First-principles data

compound & case & method & remark & result \\
\hline
β-N$_4$Si$_3$ & pair made of a N-site vacancy and substitutional O on the N site, charge -1, spin 1/2, on the N site with 3 Si at a mean 1.73 Å and the N site with 3 Si at a mean 1.74 Å, about Cs symmetry, nucleus: N with 3 Si at 1.72 to 1.74 Å, 3.77 Å from the atom with the most spin, mean of 2 alike & r2SCAN on HSE06 geometries & in a test radical the isotropic part was over 25% off the all-electron value & isotropic ¹⁴N hyperfine coupling a 2.49 MHz; axial ¹⁴N hyperfine coupling b (A∥ = a + 2b) 0.64 MHz \\
wurtzite GaN & substitutional Mn on the Ga site, charge 0, spin 2, about C3v symmetry, nucleus: N with 3 Ga at 1.92 to 1.96 Å and 1 Mn at 2.00 Å, 2.0 Å from the atom with the most spin, mean of 3 alike & DD-PBE0 on HSE06 geometries & - & isotropic ¹⁴N hyperfine coupling a 2.72 MHz; axial ¹⁴N hyperfine coupling b (A∥ = a + 2b) -0.70 MHz; quadrupole coupling eQVzz/h of ¹⁴N -1.16 MHz; net spin on the atom (in its Voronoi cell) 0.062 electrons \\
sinoite (N$_2$OSi$_2$) & substitutional Cu on the Si site, charge -2, spin 1/2, about C1 symmetry, nucleus: N with 2 Si at 1.65 Å and 1 Cu at 1.89 Å, 1.89 Å from the atom with the most spin & r2SCAN on HSE06 geometries & in a test radical the isotropic part was over 25% off the all-electron value & isotropic ¹⁴N hyperfine coupling a 10.6 MHz; axial ¹⁴N hyperfine coupling b (A∥ = a + 2b) 4.93 MHz \\
w-AlN & substitutional C on the Al site, charge -2, spin 1/2, about Cs symmetry, nucleus: N with 4 Al at 1.80 to 2.16 Å, 2.78 Å from the atom with the most spin & DD-PBE0 on HSE06 geometries & this charge is never the stable one & isotropic ¹⁴N hyperfine coupling a 12.5 MHz; axial ¹⁴N hyperfine coupling b (A∥ = a + 2b) 2.46 MHz; quadrupole coupling eQVzz/h of ¹⁴N -0.47 MHz; net spin on the atom (in its Voronoi cell) 0.047 electrons \\